First-principles data

InYSiGeO7 in P1 / MACE-MPA-0 (machine-learned potential) / formation energy from the elements -2.58 eV per atom
ordered AlP0.8As0.2 in R3m / PET-OMat-S (machine-learned potential) / K0 79 GPa
Al6P3As2Sb (100) in C2, 6.0 Å film / HSE03 / calculated VBM–CBM gap 0.47 eV
Ta3CN2 in R32, Bi substituting for Ta, 1 in 12 / r2SCAN meta-GGA / ΔE_sub 6.21 eV
BiTl2SbSe4 (010) in C2/m, 4.2 Å film / DFT-LDA / EA 3.57 eV
4H-SnS2 in P63mc, sheet, 5 layers / HSE06@PBE / calculated lowest direct band-gap energy E_dir 2.289 eV; vs experimental value: bulk SnS2 (CdI2 type, P-3m1): smallest direct gap = 2.88 eV (single crystal, forbidden direct transitions, optical absorption)
ZrHfCN (11-20) in P3m1, 6.4 Å film / DFT (PBEsol) / mean nearest-neighbour distance 2.134 Å / geometric slab thickness excluding atomic radii 4.776 Å / minimum atomic pair distance r_min 2.075 Å
Fe2Co6PdPtNi6 in I-42m / PET-OMat-S (machine-learned potential) / G_VRH 84.61 GPa / Young's modulus E in the Hill approximation 218.9 GPa / max. Γ phonon freq. (computed cell) 268.5 cm-1 / ΔE_mix vs. P-4m2 FeCo3PtNi3 and P-4m2 FeCo3PdNi3 -1.682 meV per atom / νH 0.293 / speed of sound (longitudinal, polycrystalline) 5.366 km s⁻¹
strontium lead niobium oxide SrPbNb2O6 in Fm-3m / MACE-MPA-0 (machine-learned potential) / G_VRH 56.56 GPa / Young's modulus E in the Hill approximation 152.8 GPa / max. Γ phonon freq. (computed cell) 626.6 cm-1 / νH 0.351 / speed of sound (longitudinal, polycrystalline) 5.961 km s⁻¹ / polycrystalline transverse sound velocity 2.857 km s⁻¹
lanthanum scandium indium nitride La3Sc2InN6 in P3m1, neutral interstitial Cu, 36-atom cell, from the pure elements / MACE-MPA-0 (machine-learned potential) / formation enthalpy 2.68 eV
Mg3Cd3Se4S2 in Cm / DFT (PBE) / volume 27.0 Å³/atom
theta-alumina, neutral vacancy on the Al sublattice (6-fold site), 30-atom cell / vdW-DF2 / calculated widest gap in the density of states around EF 5.070 eV / calculated HOMO-LUMO energy gap ΔEHL 0.000 eV; vs experimental value: undoped Al2O3 (θ, C2/m): band gap = 7.4 eV
α-Zr in P63/mmc, Hf substituting for Zr, 6.25% Hf / DFT (PBE) / DOS near EF (about ±0.4 eV) 1.112 states/eV per atom
BiSbTe2Se in R3m / PET-OMat-S+D3(BJ) (machine-learned potential) / elastic modulus C44 24.61 GPa / max. Γ phonon freq. (computed cell) 169.2 cm-1 / ΔE_mix vs. R3m BiSbTe3 and R3m BiSbSe3 7.964 meV per atom / νH 0.283
barium copper oxide Ba2CuO3, (001) surface slab, about 13 Å thick (on the ordered crystal's own axes), with Sr for the outermost Ba / DFT (PBEsol) / electron work function 2.33 eV
ordered W0.2Mo0.8 (010) in Fmmm, 8.8 Å film / DFT-LDA / mean nearest-neighbour distance 2.634 Å / geometric slab thickness excluding atomic radii 6.480 Å / minimum atomic pair distance r_min 2.625 Å